* an O vacancy near the interface of amorphous Al2O3 on amorphous InGaZn4O7, 5.0 Å into the amorphous InGaZn4O7 from interface 2, at a site bonded to 1 Ga + 3 In + 1 Zn: r2SCAN meta-GGA (remark: one site in one model; one charge is only metastable; the glass itself may hold the carrier; the same calculation in HSE06 missed its lab check) transition level above valence band of amorphous InGaZn4O7 (+1/0) 1.40 eV
* oxygen vacancy (V_O) close to the interface between amorphous HfO$_2$ and amorphous InGaZn$_4$O$_7$, 5.4 Å into the a-HfO$_2$ from interface 1: HSE06 hybrid DFT (remark: one site in one model; one charge is only metastable; this method missed its lab check) transition level above valence band of amorphous InGaZn4O7 (+1/0) 3.52 eV